Calculated properties

Within r2SCAN with HSE06 band edges, V_Cu in stannite CuZn₂GaSe₄ (in the growth that favours it most) is found to have a formation energy with Fermi level at valence band top (charge 0) of 0.77 eV and a formation energy with Fermi level at valence band top (charge -1) of 0.83 eV.
Li_Zn in Sr₂Zn₂O₂SeS (space group P3m1) (site 1c at 2/3 1/3 0.26) was studied in r2SCAN with HSE06 band edges (remark: further charges may be stable), where its emission width at 300 K (electron capture at charge 0) equals 0.48 eV.
Tb_Zr in zirconium disulfide (space group P6₃mc) (in the growth that favours it most) was studied in r2SCAN+rVV10 with HSE06 band edges, where its formation energy with Fermi level at valence band top (charge +1) equals 2.17 eV, its formation energy with Fermi level at valence band top (charge 0) equals 2.04 eV and its formation energy with Fermi level at valence band top (charge -1) equals 2.07 eV.
Within r2SCAN+rVV10 with HSE06 band edges, Li on Mg's site in Mg3CdTe4 (space group P-4m2) (site 2f at 0.5 0.5 0.25, in the growth that favours it most) (remark: further charges may be stable) is found to have a formation energy with Fermi level in mid gap of 0.17 eV.